We ran mTASK on Au<sub>Hg</sub> (site 2 of 2) in Hg<sub>2</sub>SiTe<sub>4</sub> in #82 (substituted fraction x = 1/10) and found that its calculated widest gap near the Fermi level is 1.293 eV and its calculated gap between filled and empty levels is 0.000 eV.
When Va<sub>Mg</sub><sup>×</sup> in ordered Mg<sub>0.25</sub>Cd<sub>0.75</sub>O in #65 (32-atom simulation cell) is calculated with PBEsol (remark: doubtful), the net spin moment of the cell is 0.351 μB and the largest spin moment on one atom is 0.050 μB.